Within HSE06 ΔSCF on r²SCAN geometries, the (N_O + Zr_Al) complex in α-Al2O3 (R-3c) (charge 0, atom: N with 3 Al at 1.84 to 1.94 Å and 1 Zr at 1.91 Å, part of the defect) (remark: such values missed their lab check) is found to have a ΔE_B(N 1s) relative to N_O (q = -1) of 0.94 eV.
Ba on Hf's site next to N on O's site in monoclinic HfO2 (P21/c) (charge -1, on the O site with 3 Hf at 2.04 to 2.14 Å, atom: N with 1 O at 1.50 Å, 3 Hf at 2.06 to 2.50 Å and 1 Ba at 2.66 Å, part of the defect) was studied in r²SCAN ΔSCF (remark: such values missed their lab check), where its ΔE_B(N 1s) relative to N_O (q = -1) equals 2.60 eV, its initial-state N 1s binding-energy shift with respect to the N_O defect with charge -1 equals 2.24 eV and its final-state screening term in ΔE_B(N 1s) relative to N_O(q = -1) equals 0.36 eV.
An N atom (in C4H12N2Sb; bonded to 2 C and Sb; one of 2 alike) of the adsorbed product of the step O-H* + Sb(NMe2)3 → O-Sb(NMe2)2* + HNMe2 on α-cristobalite SiO2(101) with 4.9 single silanols per nm² (coverage 0.61 per nm²) was studied in r²SCAN ΔSCF on r²SCAN+rVV10 geometries (remark: not checked against measurements; the product may have lower forms; less sure, as electrons probably drifted into a level that the hole pulls down), where its core-level N 1s binding-energy shift (relative to N bonded to 2 C and Sb in gaseous Sb(NMe2)3) equals 0.58 eV and its final-state (screening) part of the N 1s shift (relative to N bonded to 2 C and Sb in gaseous Sb(NMe2)3) equals -0.54 eV.
An N atom (bonded to 3 Si at 1.70 to 1.78 Å; 1.8 Å from the defect's centre; 3.7 Å into the amorphous Si3N4 from the interface at the N face (000-1) of Al0.25Ga0.75N) at a Si dangling bond (backed by three N) (charge 0; spin moment 1 μB; 5.1 Å into the amorphous Si3N4 from the interface at the N face (000-1) of Al0.25Ga0.75N) in a stack of Si3N4/Al0.25Ga0.75N (polar faces) was studied in HSE06 ΔSCF (remark: atoms' shifts narrowly missed their lab check; one small model of the interface; the mean of any spin-split line; includes this model's interface dipole), where its N 1s core-level shift relative to the mean binding energy inside defect-free Al0.25Ga0.75N equals 0.00 eV.
Within HSE06 ΔSCF, an N atom (bonded to 2 Si at 1.73 to 1.76 Å and 1 Ga at 1.98 Å; 0.0 Å from the defect's centre; 1.3 Å into the amorphous Si3N4 from the interface at the Ga face (0001) of GaN) at an N dangling bond (backed by two Si and one Ga) (charge +1; 1.3 Å into the amorphous Si3N4 from the interface at the Ga face (0001) of GaN) in a stack of Si3N4/GaN (polar faces) (remark: atoms' shifts narrowly missed their lab check; one small model of the interface; includes a wider rearrangement of the stack) is found to have a change in the same atom's N 1s binding energy on introducing the defect of -0.99 eV.
An N atom (in C6H18N3Sn; bonded to 2 C and Sn; one of 3 alike) of the adsorbed product of the step Si-H* + Sn(NMe2)4 → Si-Sn(NMe2)3* + HNMe2 on Si0.5Ge0.5(100)-(2×1) slab whose dimer atoms each carry one H (θ = 0.82 nm⁻²) was studied in r²SCAN ΔSCF on r²SCAN+rVV10 geometries (remark: not checked against measurements; one random arrangement of the alloy; the product may have lower forms), where its shift in N 1s binding energy from that of N bonded to 2 C and Sn in tetrakis(dimethylamido)tin(IV) vapour equals -1.36 eV, its initial-state contribution to the N 1s core-level shift relative to N bonded to 2 C and Sn in gas-phase Sn(NMe2)4 equals 0.06 eV and its ΔE_FS(N 1s) relative to N bonded to 2 C and Sn in gaseous Sn(NMe2)4 equals -1.42 eV.
Within PBEsol ΔSCF on HSE06 geometries, an N atom (bonded to 3 Si at 1.71 to 1.75 Å; 2.8 Å from the defect's centre; 6.4 Å into the amorphous Si3N4 from the other interface) at an N vacancy (charge +1; 6.2 Å into the amorphous Si3N4 from the interface) in a stack of SiO2/Si3N4 stack (remark: atoms' shifts narrowly missed their lab check; one small model of the interface) is found to have a change in the same atom's N 1s binding energy on introducing the defect of 0.30 eV, a N 1s initial-state shift referenced to the same atom without the defect of 0.44 eV and a N 1s ΔBE, final-state part (with defect minus without, same atom) of -0.14 eV.
An N atom (bonded to 4 Ga at 1.89 to 1.99 Å; 3.2 Å from the defect's centre; 1.6 Å into the GaN from the interface at the Ga face (0001) of GaN) at an N vacancy with added H (charge +2; 1.4 Å into the GaN from the interface at the Ga face (0001) of GaN) in a stack of pseudomorphic Al0.25Ga0.75N on GaN(0001) was studied in r²SCAN ΔSCF on HSE06 geometries (remark: atoms' shifts narrowly missed their lab check; one small model of the interface; the alloy is an ordered stand-in; the passivant doesn't stay bonded at the defect), where its change in the same atom's N 1s binding energy on introducing the defect equals 0.85 eV.
Within PBEsol ΔSCF on r²SCAN+rVV10 geometries, an N atom (in C2H10N3Si; bonded to H, N and Si) of the adsorbed product of the step N-SiH(NMe2)2* + N2H4 → N-SiH(NMe2)(NHNH2)* + HNMe2 (earlier: SiH(NMe2)3 binds at N-H and loses NMe2 as HNMe2) on β-Si3N4(0001) surface with 6.0 NH2 and 6.0 NH groups per nm² (θ = 0.67 nm⁻²) (remark: not checked against measurements; the product may have lower forms) is found to have a N 1s core-level shift with respect to N bound to 2 H and another N in gaseous N2H4 of -2.73 eV.
An N atom (bonded to 2 C and Ta) of intact adsorbed Ta(NtBu)(NEt2)3 on bare Ir(111) (coverage 0.63 per nm²) was studied in r²SCAN ΔSCF on r²SCAN+rVV10 geometries (remark: not checked against measurements), where its core-level N 1s binding-energy shift (relative to N bonded to 2 C and Ta in gaseous Ta(NtBu)(NEt2)3, after adding the adsorbate-free surface's work function) equals 0.50 eV, its initial-state part of the N 1s shift (relative to N bonded to 2 C and Ta in gaseous Ta(NtBu)(NEt2)3, after adding the adsorbate-free surface's work function) equals 2.17 eV and its final-state (screening) part of the N 1s shift (relative to N bonded to 2 C and Ta in gaseous Ta(NtBu)(NEt2)3, after adding the adsorbate-free surface's work function) equals -1.67 eV.
Within PBEsol ΔSCF on r²SCAN geometries, the (In_Ga + Vac_N) complex in GaN (charge +3, atom: N with 3 Ga at 1.92 to 1.97 Å and 1 In at 2.07 Å, 2.1 Å from the defect) (remark: such values missed their lab check) is found to have a N 1s core-level shift relative to the perfect crystal of 1.06 eV.
An N atom (in C4H12NSi; bonded to 2 C and Si, and to Si of the surface) of reacted SiH2(NEt2)2 (split into C4H12NSi (on Si) and C4H10N (on Si)) on bare Si(100), with buckled dimers (p(2×2)) (coverage 0.42 per nm²) was studied in PBEsol ΔSCF on r²SCAN+rVV10 geometries (remark: not checked against measurements; other products may be lower), where its ΔE_B(N 1s) vs. N bonded to 2 C and Si in gas-phase SiH2(NEt2)2 equals 1.45 eV.